First-principles data

According to DFT-HSE06, Hf<sub>3</sub>Co<sub>2</sub>Cu<sub>2</sub>Au (space group Ama2) (remark: doubtful: it includes the strain energy of another functional's geometry) has an enthalpy of mixing ΔH<sub>mix</sub> from the P-62m end members Hf<sub>3</sub>Co<sub>2</sub>Au<sub>3</sub> and Hf<sub>3</sub>Co<sub>2</sub>Cu<sub>3</sub> of -16.20 meV/atom.